Calculated properties

GeN4SnZn2 (space group #31), point defect Al_Zn by a hydrogen-like model (on r2SCAN's band mass) (remark: a hydrogen-like estimate) → defect's deepest level by HSE06, from the nearer band edge 0.02 eV, Al's donor level below the conduction-band bottom, by HSE06 0.02 eV
GeIn2Se4 (space group #12), point defect Ta_In by the study of a defect in HSE06 (in r2SCAN+rVV10's lattice) → defect's deepest level by HSE06, from the nearer band edge 0.15 eV
Ga27As26N (space group P1), S on As's site by a hydrogen-like model (on r2SCAN's band mass) (remark: a hydrogen-like estimate) → defect's deepest level by HSE06, from the nearer band edge 0.01 eV, S's donor level below the conduction-band bottom, by HSE06 0.01 eV
Ga2MoO6 (space group #136), point defect Co_i by the study of a defect in HSE06 (with r2SCAN's lattice and size correction) → defect's deepest level by HSE06, from the nearer band edge 0.87 eV
BrCeN (space group #129), point defect Al_i by the study of a defect in HSE06 (with r2SCAN's lattice and size correction) → defect's deepest level by HSE06, from the nearer band edge 0.95 eV
rock-salt SrO (space group Fm-3m), F on O's site by a hydrogen-like model (on r2SCAN's band mass) (remark: a hydrogen-like estimate) → defect's deepest level by HSE06, from the nearer band edge 0.02 eV, F's donor level below the conduction-band bottom, by HSE06 0.02 eV
ordered Mg0.75Zn0.25O (space group #221), point defect In_Mg by a hydrogen-like model (on r2SCAN's band mass) (remark: a hydrogen-like estimate) → defect's deepest level by HSE06, from the nearer band edge 0.03 eV, In's donor level below the conduction-band bottom, by HSE06 0.03 eV
layered hexagonal MgMoN2, point defect Mg_Mo by the study of a defect in HSE06 (in r2SCAN's lattice) → defect's deepest level by HSE06, from the nearer band edge 0.20 eV
ordered Mg0.5Zn0.5O (space group #156), point defect Al_Mg by a hydrogen-like model (on r2SCAN's band mass) (remark: a hydrogen-like estimate) → defect's deepest level by HSE06, from the nearer band edge 0.08 eV, Al's donor level below the conduction-band bottom, by HSE06 0.08 eV
ordered Sc0.125Ga0.875N (space group #8), point defect Hf_Ga by a hydrogen-like model (on r2SCAN's band mass) (remark: a hydrogen-like estimate) → defect's deepest level by HSE06, from the nearer band edge 0.03 eV, Hf's donor level below the conduction-band bottom, by HSE06 0.03 eV
ordered InSb0.75As0.25 (space group #215), point defect Ge_In by a hydrogen-like model (on r2SCAN+rVV10's band mass) (remark: a hydrogen-like estimate) → defect's deepest level by HSE06, from the nearer band edge 0.00 eV, Ge's donor level below the conduction-band bottom, by HSE06 0.00 eV
La2O5Sn (space group #62), point defect F_O by the study of a defect in HSE06 (in r2SCAN's lattice) → defect's deepest level by HSE06, from the nearer band edge 0.93 eV, dopant donor level below the conduction-band bottom, by HSE06 0.93 eV
As4Be2GeSi (space group #82), point defect Al_Be by a hydrogen-like model (on r2SCAN's band mass) (remark: a hydrogen-like estimate) → defect's deepest level by HSE06, from the nearer band edge 0.03 eV, Al's donor level below the conduction-band bottom, by HSE06 0.03 eV
HfSe6Zr2 (space group #164), point defect Zr_i by the study of a defect in HSE06 (with r2SCAN+rVV10's lattice and size correction) → defect's deepest level by HSE06, from the nearer band edge 0.40 eV
ordered In0.5Ga0.5N (space group #122), point defect Si_Ga by a hydrogen-like model (on r2SCAN's band mass) (remark: a hydrogen-like estimate) → defect's deepest level by HSE06, from the nearer band edge 0.01 eV, Si's donor level below the conduction-band bottom, by HSE06 0.01 eV
Li2NbO6Ta (space group #146), point defect Be_i by the study of a defect in HSE06 (with r2SCAN's lattice and size correction) → defect's deepest level by HSE06, from the nearer band edge 0.69 eV